Task: estimate the transition-state theory on r2SCAN+rVV10 result for the reaction Ru(C6H6)(chd) → Ru(chd)* + C6H6* (and then C6H6 leaves to the gas; Ru(C6H6)(chd) = (benzene)(1,3-cyclohexadiene)ruthenium) on bare TiN(100) (1.16 nm² cell, gas at 10 Pa) (remark: not checked against measurements).
Answer: Arrhenius activation energy of the gaseous product's desorption step, 250 °C 0.79 eV, log10(A_des / s⁻¹) for the gaseous product at 250 °C 15.6 and log10(k_des/s⁻¹) of the gaseous product at 250 °C 8.0

Q: What does transition-state theory on r2SCAN+rVV10 give for the reaction OH* + aniline → NHPh* + H2O on amorphous TiO2 with 4.1 OH per nm² (1.46 nm² cell, gas at 10 Pa) (remark: not checked against measurements; one patch of a glass that a learned potential made)?
A: The Arrhenius activation energy of the gaseous product's desorption step, 250 °C is 0.73 eV, the log10(A_des / s⁻¹) for the gaseous product at 250 °C is 15.6 and the log10(k_des/s⁻¹) of the gaseous product at 250 °C is 8.5.

Q: What does transition-state theory on HSE06-D3(BJ)//r2SCAN+rVV10 give for the reaction [C4H11O3P]* + Ru(tmm)(CO)3 → [C4H11O3P]Ru(tmm)(CO)2* + CO (Ru(tmm)(CO)3 = tricarbonyl(trimethylenemethane)ruthenium) at a full inhibitor layer of butylphosphonic acid (bound by BuPO3H2 + OH* → PC4H10O3* + H2O; 4.5 per nm²), less one molecule per cell, on hydroxylated monoclinic ZrO2 (-111) surface with a bridging OH density of 4.5 nm⁻² (in-plane cell area 1.33 nm², pressure of the gas 10 Pa) (remark: not checked against measurements; the reference layer relaxed to a lower form; with estimated vibrations)?
A: The Arrhenius activation energy of the gaseous product's desorption step, 250 °C is 0.24 eV and the log10(k_des/s⁻¹) of the gaseous product at 250 °C is 9.8.

Q: What does transition-state theory on r2SCAN+rVV10 give for the reaction C6H6N* + NH3 → aniline + NH2* at a full inhibitor layer of aniline (bound by aniline → C6H6N* + ½ H2; 2.0 per nm²) on W(110) (clean surface) (in-plane cell area 1.48 nm², pressure of the gas 10 Pa) (remark: this method missed its lab check on layers' densities and losses; the reference surface relaxed to a lower form)?
A: The Arrhenius activation energy of the gaseous product's desorption step, 250 °C is 2.04 eV, the log10(A_des / s⁻¹) for the gaseous product at 250 °C is 19.8 and the log10(k_des/s⁻¹) of the gaseous product at 250 °C is 0.2.

Q: What does transition-state theory on r2SCAN+rVV10 give for the reaction O-H* + Ru(EtCp)2 → O-Ru(EtCp)* + EtCpH (Ru(EtCp)2 = bis(ethylcyclopentadienyl)ruthenium) at a full inhibitor layer of (dimethylamino)trimethylsilane (bound by SiMe3(NMe2) + H* → SiC3H9* + C2H7N; 2.7 per nm²), less one molecule per cell, on a-Al2O3 with an OH site density of 7.2 sites/nm² (in-plane cell area 1.11 nm², pressure of the gas 10 Pa) (remark: not checked against measurements; one patch of a glass that a learned potential made; the slab has a lower form; with estimated vibrations)?
A: The Arrhenius activation energy of the gaseous product's desorption step, 250 °C is 1.28 eV, the log10(A_des / s⁻¹) for the gaseous product at 250 °C is 20.2 and the log10(k_des/s⁻¹) of the gaseous product at 250 °C is 7.8.

Task: estimate the transition-state theory on r2SCAN+rVV10 result for the reaction O-H* + MoO2Cl2 → O-MoO2Cl* + HCl at a full inhibitor layer of acetic acid (bound by AcOH + OH* → C2H3O2* + H2O; 5.7 per nm²), less one molecule per cell, on wurtzite CoO(0001) with 5.7 bridging OH per nm² (a model of native cobalt oxide) (in-plane cell area 1.40 nm², pressure of the gas 10 Pa) (remark: not checked against measurements; with estimated vibrations).
Answer: Arrhenius activation energy of the gaseous product's desorption step, 400 °C 0.46 eV, log10(A_des / s⁻¹) for the gaseous product at 400 °C 15.0 and log10(k_des/s⁻¹) of the gaseous product at 400 °C 11.6

Q: What does transition-state theory on rev-vdW-DF2//r2SCAN+rVV10 give for the reaction C3H9OSi* + H* → C3H10OSi at a full inhibitor layer of (diethylamino)trimethylsilane (bound by SiMe3(NEt2) + H* → SiC3H9* + C4H11N; 2.8 per nm²) on amorphous SiO2 with 4.1 OH per nm² (1.45 nm² cell) (remark: r2SCAN+rVV10 missed its lab check on layers' densities and losses; one patch of a glass that a learned potential made; the slab has a lower form; with estimated vibrations)?
A: The Arrhenius activation energy of the gaseous product's desorption step, 250 °C is 0.51 eV and the log10(k_des/s⁻¹) of the gaseous product at 250 °C is 12.6.

Task: estimate the transition-state theory on optB88-vdW//r2SCAN+rVV10 result for the reaction OH* + BuSH → SBu* + H2O (BuSH = butanethiol) on Si0.5Ge0.5(100), with OH on each dimer's Si and H on its Ge, on alternate sides of the row (in-plane cell area 1.22 nm², pressure of the gas 10 Pa) (remark: not checked against measurements; one random arrangement of the alloy; with estimated vibrations).
Answer: Arrhenius activation energy of the gaseous product's desorption step, 250 °C 0.42 eV and log10(k_des/s⁻¹) of the gaseous product at 250 °C 12.5